DFT results

Sc₄Co₃Zn (space group P4/mmm) | r2SCAN | calculated energy gap: 0.0 eV
MoCoIr₂ (space group Cmcm) | r2SCAN | magnitude of the Co quadrupole coupling constant: 18.1 MHz | highest NQR transition frequency for Co: 3.77 MHz